{"formula": "zincblende GaAs", "case": "point defect Nᵢ, charge state +1, Cs symmetry", "xc": "r2SCAN", "remark": "the structure may be metastable in r2SCAN", "bond length N-Ga (at the defect, 64-site cell, one k-point) [Å]": 1.859, "net spin moment [μB]": 0}